First-principles data

When a β-NTa2(10-11) slab (6.7 Å film) is calculated with PBEsol, the γ_surf is 3.2 J/m2.
We ran PBEsol on a BiLa2S(11-20) slab (R-3m, #166) (10.9 Å film) and found that its γ_surf is 0.9 J/m2.
We ran PET-OMat-S (machine-learned potential) on the (001) surface of NbCrTe5 (P21/m) (20.1 Å film) and found that its γ_surf is 0.3 J/m2.
We ran HISS on the (110) surface of Ti3Au5 (P4/mmm) (7.2 Å film) (remark: doubtful: it includes the strain energy of another functional's geometry) and found that its γ_surf is 1.2 J/m2.